Computed values

Q: What does GGA-PBEsol give for Ag5Cu4 (I4/mmm, #139) (remark: doubtful: two programs disagree under PBEsol)?
A: The cell volume per atom is 14.4 Å³/atom.

Task: estimate the HSE result for Ti3NbB4 (Cm, #8).
Answer: cell volume per atom 10.7 Å³/atom

Task: estimate the GGA-PBEsol result for Ca3CuAl3Si2 (P-62m).
Answer: cell volume per atom 19.4 Å³/atom

Task: estimate the r²SCAN result for Ga2AlN3 (P3m1, #156) (under an applied pressure of 20 GPa).
Answer: cell volume per atom 10.2 Å³/atom